{"compound": "diamond cubic Si", "space_group": "Fd-3m", "system": "Re on Si's site, charge +1, spin 1, about Td symmetry, nucleus: Si with 4 Si at 2.35 to 2.37 Å, 3.88 Å from the atom with the most spin, mean of 12 alike", "method": "DD-PBE0 on HSE06 geometries", "remark": "the isotropic part lacks core polarization", "A_iso(²⁹Si) [MHz]": -12.9, "²⁹Si anisotropic hyperfine parameter b (with A∥ = a + 2b) [MHz]": -1.89}